{"compound": "single Pb atom on free-standing monolayer 1H-MoTe2 with one Te of the top layer substituted by O", "system": "where it lands from below", "method": "r2SCAN+rVV10", "Q_B(Pb) [e]": 0.17, "atomic moment of lead by Hirshfeld analysis [μ_B]": 1.36, "N↑ − N↓ [μ_B]": 2, "shortest Pb-Te distance [Å]": 2.92}